Calculated properties

SCAN gives YPdTl (space group P-62m) a density of electronic states g(E) within roughly 0.2 eV on either side of the Fermi level of 0.655 states/eV per atom.
hybrid DFT (HSE06) predicts that ErCoC (space group P42/mmc) (+0.8% uniaxial strain along [100]) has a density of electronic states g(E) within roughly 0.2 eV on either side of the Fermi level of 0.213 states/eV per atom, a spin polarisation in the vicinity of the Fermi level of 27.86 % and a largest on-site spin moment of 2.971 μB.
MS2 gives A15 V3Ir (applied [110]–[001] shear of +4.5%) (remark: doubtful) a density of electronic states g(E) within roughly 0.2 eV on either side of the Fermi level of 0.621 states/eV per atom.
DFT (r2SCAN) predicts that HfNi2Si2 (space group I4/mmm) (under uniaxial strain of -0.5% in the [110] direction) has a density of electronic states g(E) within roughly 0.2 eV on either side of the Fermi level of 0.493 states/eV per atom, an E(ε) − E(0) of 0.241 meV/atom and a uniaxial stress (tension positive) of -1.048 GPa.
optB86b-vdW gives ordered SnS1.5Se0.5 (space group Fmm2) (P = 12 GPa) a density of electronic states g(E) within roughly 0.2 eV on either side of the Fermi level of 0.421 states/eV per atom.
DFT-LDA predicts that Ir3TiAl4 (space group P2/m) (in the Ir3CuAl4 lattice) has a density of electronic states g(E) within roughly 0.2 eV on either side of the Fermi level of 0.418 states/eV per atom.
DFT (r2SCAN) gives Cd2SnGeAs4 (space group I-42m) (+1.5% shear strain between [110] and [001]) a density of electronic states g(E) within roughly 0.2 eV on either side of the Fermi level of 0.069 states/eV per atom, an E(ε) − E(0) of 0.664 meV/atom and a stress in shear of 0.525 GPa.
rev-vdW-DF2 predicts that SiS3 (space group P2_1/m) (P = 1.5 GPa) has a density of electronic states g(E) within roughly 0.2 eV on either side of the Fermi level of 0.312 states/eV per atom.
DFT (r2SCAN) gives β-tantalum heminitride ((0001) plane strained biaxially by +0.75%) a density of electronic states g(E) within roughly 0.2 eV on either side of the Fermi level of 0.326 states/eV per atom, an E(ε) − E(0) of 2.232 meV/atom and a ⟨σ∥⟩ (tension positive) of 3.780 GPa.
r2SCAN+rVV10 gives Ir5Pd (space group P4/mmm) a density of electronic states g(E) within roughly 0.2 eV on either side of the Fermi level of 1.036 states/eV per atom.
WC gives Ti2AuAl (space group I4/mmm) a density of electronic states g(E) within roughly 0.2 eV on either side of the Fermi level of 1.284 states/eV per atom and an average electron speed at the Fermi level of 2.992 10⁵ m/s.
DFT (r2SCAN) gives Na2MnI6 (space group Fm-3m) a density of electronic states g(E) within roughly 0.2 eV on either side of the Fermi level of 0.381 states/eV per atom, a spin polarisation in the vicinity of the Fermi level of 26.63 % and a largest on-site spin moment of 3.720 μB.
MS2 gives As2O2Se (space group I4/mmm) a density of electronic states g(E) within roughly 0.2 eV on either side of the Fermi level of 0.055 states/eV per atom.
DFT-LDA predicts that MgLa2CrO6 (space group R-3) ((0001) plane strained biaxially by +1.6%) has a density of electronic states g(E) within roughly 0.2 eV on either side of the Fermi level of 0.519 states/eV per atom, a spin polarisation in the vicinity of the Fermi level of 100 %, a largest on-site spin moment of 1.549 μB, an E(ε) − E(0) of 5.997 meV/atom and a ⟨σ∥⟩ (tension positive) of 5.325 GPa.
DFT (r2SCAN) gives PdCuSn4 (space group P4/mmm) (+1.5% uniaxial deformation along [001], cell otherwise fixed) a density of electronic states g(E) within roughly 0.2 eV on either side of the Fermi level of 0.324 states/eV per atom, an E(ε) − E(0) of 1.672 meV/atom and a uniaxial stress (tension positive) of 1.608 GPa.
WC predicts that a freestanding sheet of vanadium(III) oxide chloride (VOCl) (both in-plane lattice constants changed by +2.4%) has a density of electronic states g(E) within roughly 0.2 eV on either side of the Fermi level of 0.861 states/eV per atom, a spin polarisation in the vicinity of the Fermi level of 100 % and a largest on-site spin moment of 1.532 μB.
r2SCAN+SOC predicts that ZrHf4Co (space group P4/mmm) (under uniaxial strain of -1.2% in the [001] direction) has a density of electronic states g(E) within roughly 0.2 eV on either side of the Fermi level of 1.043 states/eV per atom.
vdW-DF2 predicts that Mo4Cu3 (space group Fmmm) (in the Mo4Ag3 lattice) has a density of electronic states g(E) within roughly 0.2 eV on either side of the Fermi level of 0.814 states/eV per atom.
HSEsol predicts that Hf3Ga3Al2 (space group Pmmm) has a density of electronic states g(E) within roughly 0.2 eV on either side of the Fermi level of 0.349 states/eV per atom, a Voigt–Reuss–Hill shear modulus of 81.69 GPa, a Young's modulus (Voigt–Reuss–Hill average) of 199.1 GPa, a Hill-averaged Poisson ratio of 0.218, a polycrystalline longitudinal elastic wave velocity vl of 4.877 km s⁻¹ and a vt (polycrystal) of 2.927 km s⁻¹.
DFT (r2SCAN) predicts that IrNi2Cu2 (space group Imm2) has a density of electronic states g(E) within roughly 0.2 eV on either side of the Fermi level of 0.825 states/eV per atom, a spin polarisation in the vicinity of the Fermi level of -37.53 % and a largest on-site spin moment of 0.793 μB.
DFT (r2SCAN) predicts that HfV2SiC4 (space group P3m1) (at 4 GPa) has a density of electronic states g(E) within roughly 0.2 eV on either side of the Fermi level of 0.556 states/eV per atom.
DFT (PBEsol) predicts that KSc2Cl6 (space group P-31m) has a density of electronic states g(E) within roughly 0.2 eV on either side of the Fermi level of 0.932 states/eV per atom.
v2-sregTM gives VMoPt4 (space group Pmmm) a density of electronic states g(E) within roughly 0.2 eV on either side of the Fermi level of 0.659 states/eV per atom.
DFT (PBEsol) predicts that Mn2Pd4InAs (space group R-3m) has a density of electronic states g(E) within roughly 0.2 eV on either side of the Fermi level of 0.460 states/eV per atom, a spin polarisation in the vicinity of the Fermi level of -23.24 %, a Voigt–Reuss–Hill shear modulus of 28.54 GPa, a Young's modulus (Voigt–Reuss–Hill average) of 80.55 GPa, an elastic modulus C11 of 216.2 GPa and an elastic modulus C12 of 134.1 GPa.